Calculated properties

| crystal | symmetry | case | method | remark | result |
|---|---|---|---|---|---|
| CuSe<sub>2</sub>Y | C2/m | (001) facet, terminated by Se over Y, from the bulk band edges | HSE06 | - | electron affinity 3.11 eV |
| RbLuO2 | R-3m | Ba on Rb's site | r²SCAN with HSE06 band edges | further charges may be stable | unpaired electrons (charge +1) 0.00; unpaired electrons (charge 0) 1 |
| ZrMo2O8 | C2/m | F on O's site, site 4i at 0.39 0 0.63 | HSE06 | further charges may be stable | emission width at 300 K (hole capture at charge 0) 0.82 eV |
| MoO<sub>6</sub>TeZn | P2<sub>1</sub>2<sub>1</sub>2 | (001) facet, terminated by 2 O over Mo, from the bulk band edges | r²SCAN+rVV10 | - | ionization energy 8.15 eV |
| CaO<sub>5</sub>Te<sub>2</sub> | P2<sub>1</sub>/c | tellurium monovacancy, site 4e at 0.26 0.68 0.22, in the growth that favours it most | r²SCAN with HSE06 band edges | - | formation energy with Fermi level at valence band top (charge +3) 1.51 eV; formation energy with Fermi level at valence band top (charge +1) 2.95 eV; formation energy with Fermi level at valence band top (charge 0) 4.09 eV; formation energy with Fermi level at valence band top (charge -1) 6.28 eV; formation energy with Fermi level at valence band top (charge -3) 10.94 eV; formation energy with Fermi level at valence band top (charge -4) 13.53 eV |
| beta-Si3N4 | P63/m | Hf on Si's site next to Si on N's site | HSE06 | Hf_Si–Si_N(+4) may not be converged | binding energy (positive if they attract) (Hf_Si(0) + Si_N(+2) + 2 h⁺ → Hf_Si–Si_N(+4)) 3.46 eV |
| O<sub>9</sub>P<sub>2</sub>Se<sub>2</sub> | Cc | neutral phosphorus monovacancy, site 4a at 0.07 0.19 0.58, P-rich | r2SCAN | - | unrelaxed formation energy 15.16 eV; change of net moment 1 μB |
| CoIn<sub>3</sub>Y<sub>8</sub> | P6<sub>3</sub>mc | (10-10) facet, terminated by 2 Y over Y | r2SCAN | - | work function 2.97 eV |
| Ge<sub>0.75</sub>Pd<sub>0.25</sub>S | Pnma | substitutionally disordered alloy | HSE06 | The cell didn't keep the structure that is given, since its atoms moved up to 1.0 Å from their sites, so its values are those of a distorted form | theoretical band gap 0.37 eV |
| beta-PdZn | P4/mmm | (001) facet, terminated by half a layer of Zn over Pd | r2SCAN | - | surface energy 1.68 J/m² |
| GdO<sub>3</sub>Sc | P6<sub>3</sub>/mmc | (10-10) facet, terminated by ScO<sub>2</sub> over Gd<sub>2</sub>O<sub>2</sub>, from the bulk band edges | HSE06 | - | ionization energy 6.45 eV |
| Y<sub>1.5</sub>La<sub>0.5</sub>O<sub>3</sub> | Ia-3 | substitutionally disordered alloy | HSE06 | - | theoretical band gap with spin-orbit coupling 5.32 eV; theoretical least direct gap 5.47 eV; theoretical gap bowing 0.89 eV |
| SSb<sub>2</sub> | P-3m1 | (0001) facet, terminated by Sb over Sb and S | r²SCAN+rVV10 | - | cleavage energy 29.5 meV/Å²; tensile surface stress averaged over directions 1.0 N/m |
| Nb<sub>3</sub>Sb<sub>2</sub>Te<sub>5</sub> | I-43m | tellurium-site iodine, site 12d at 0.25 0.5 0, in the growth that favours it most | r²SCAN with HSE06 band edges | - | formation energy with Fermi level in mid gap 1.41 eV |
| Gd3GaO6 | Cmc21 | Ga and Gd on each other's sites, charge: 0 | r2SCAN | - | energy to exchange two nearby atoms 2.53 eV |
| ordered CdTe<sub>0.25</sub>Se<sub>0.75</sub> | P-43m | (100) facet, terminated by half a layer of Cd over TeSe, from the bulk band edges | r²SCAN+rVV10 | - | electron affinity 4.56 eV |
| V<sub>3</sub>Ge<sub>0.25</sub>Al<sub>0.75</sub> | Pm-3n | substitutionally disordered alloy | r2SCAN | - | formation energy -0.23 eV per atom |
| Ca<sub>2</sub>Sb | I4/mmm | (101) facet, terminated by half a layer of Ca over Ca and Sb | r²SCAN+rVV10 | - | tensile surface stress averaged over directions 0.3 N/m |
| Bi<sub>2</sub>O<sub>5</sub>Sr<sub>2</sub> | P2<sub>1</sub>/m | (101) facet, terminated by Bi over O (out of SrO), 2 O, Bi, Sr (out of SrO), Sr and 2 O | r2SCAN | - | surface energy 0.43 J/m² |
| CoCu<sub>2</sub>Pd<sub>3</sub> | P4/mmm | (100) facet, terminated by half a layer of Pd over CoCu<sub>2</sub> | r2SCAN | - | moment within spheres of topmost atoms (Co) 2.26 μB |
| ordered MgTe<sub>0.75</sub>Se<sub>0.25</sub> | P-4m2 | (100) facet, terminated by Mg<sub>2</sub>TeSe over Mg<sub>2</sub>Te<sub>2</sub> and, on the other side, terminated by Mg<sub>2</sub>Te<sub>2</sub> over Mg<sub>2</sub>TeSe | r²SCAN+rVV10 | - | mean surface energy 0.49 J/m²; mean tensile surface stress averaged over directions 0.2 N/m |
| Ba<sub>7</sub>O<sub>24</sub>SrTi<sub>8</sub> | I4mm | (110) facet, terminated by half a layer of O over Ba<sub>3</sub>SrTi<sub>4</sub>O<sub>4</sub>, from the bulk band edges | r2SCAN | - | electron affinity 3.97 eV |
| In2Si2O7 | C2/m | Si on In's site | r²SCAN with HSE06 band edges | further charges may be stable | transition level above valence band (+1/0) 4.13 eV; transition level below conduction band (+1/0) 0.58 eV |
| BiRuSbO6 | P-31c | (10-12) surface, ending in 2 O over 2 O and RuSb | r2SCAN | - | filled surface states above valence top 0.14 eV; tensile surface stress averaged over directions 0.0 N/m |